First-principles data

Task: estimate the GW (G0W0 from r2SCAN) result for Pb₃STeSe (Cmcm).
Answer: calculated band gap 0.69 eV

Task: estimate the HSE06 result for Tl₄H₂SeSBr₂ (Pm) (remark: doubtful: it includes the strain energy of another functional's geometry).
Answer: formation energy referenced to the P21/m phases of Tl₂HSBr and Tl₂HSeBr 1.209 meV/atom